DFT results

## PaUTi [P-6m2]
DFT (PBEsol) results
mean atomic volume: 19 A^3/atom

## V$_4$Be$_2$C$_5$ [R$\bar{3}$m]
r2SCAN meta-GGA results
mean atomic volume: 8 A^3/atom